We ran HSE06 on the N(i)-Nb(Hf) complex in baddeleyite-type hafnium(IV) oxide (charge -1, spin 1/2, about C1 symmetry, nucleus: Hf with 7 O at 2.03 to 2.86 Å and 1 N at 2.18 Å, 3.53 Å from the atom with the most spin) (remark: hardly checked against measurements for such a metal; this charge is never the stable one; the isotropic part lacks core polarization) and found that its principal ¹⁷⁷Hf hyperfine value (smallest in size) is 26.4 MHz, its principal ¹⁷⁷Hf hyperfine value (middle in size) is 27.3 MHz and its principal ¹⁷⁷Hf hyperfine value (largest in size) is 29.0 MHz.